Computed values

| crystal | space group | theory | remark | ΔE$_{mix}$ vs. Pmmm YSc$_{2}$N$_{3}$ and Pmmm YAl$_{2}$N$_{3}$ [meV atom⁻¹] |
|---|---|---|---|---|
| YScAlN3 | Pmmm | PET-OMat-S (machine-learned potential) | doubtful: the cell and its end members may not have kept one structure | 14.09 |